[ωB97M-V//PBE0-D3(BJ)] gas-phase reaction AlHMe2 + NH3 → AlHMe(NH2) + CH4 (remark: not checked against measurements; the barrier from the reactants' complex may be much higher): HTS − ΣH(separated reactants) at 298 K, one step = 17.6 kJ/mol, ΔG^‡ at 298 K, 1 bar for one step, referenced to isolated reactants = 63 kJ/mol, ΔG^‡ at 500 K, 1 bar for one step, referenced to isolated reactants = 93 kJ/mol, ΔG^‡ at 700 K, 1 bar for one step, referenced to isolated reactants = 122 kJ/mol
[r²SCAN on r²SCAN+rVV10 geometries] bare (001) surface of monoclinic HfO₂, O atom (bonded to Mo, and to Hf of the surface) of intact adsorbed MoO2Cl2, coverage 0.95 per nm² (remark: the surface is metastable, as it has a lower form; partly dissociated, with a bond stretched by over 18%; at best metastable, as a reacted form is lower; a bond of the surface opens): net Bader charge of the oxygen atom in the ground state = -1.08 e, atoms-in-molecules (AIM) charge on O with the core vacancy present and its charge counted = -0.69 e, screening electrons gained by the adsorbate with the core hole (Bader count, which overstates charge transfer) = 0.32
[HSE06 ΔSCF on r²SCAN+rVV10 geometries] bare α-Al2O3(0001), F atom (in F4W; bonded to W, and to Al of the surface) of reacted WF6 (split into F4W (on Al and O) and 2 × F (on Al)), coverage 0.73 per nm² (remark: not checked against measurements; other products may be lower): EB(F 1s) − EB(F 1s, F bonded to W in WF₆ gas) = -2.09 eV
[harmonic transition-state theory on optB88-vdW//rev-vdW-DF2] the reaction NH2* → NH* + H* on Mo(110) precovered with 12.5 NH per nm², 1.12 nm² cell (remark: the same calculation in rev-vdW-DF2 missed its lab check on clean surfaces' barriers; the barrier may be too high, as the path starts above the reactants' lowest state): log10 of the forward rate constant in s⁻¹ at 200 °C = 2.8, log10 of the forward rate constant in s⁻¹ at 300 °C = 4.6, log10 of the forward rate constant in s⁻¹ at 400 °C = 5.9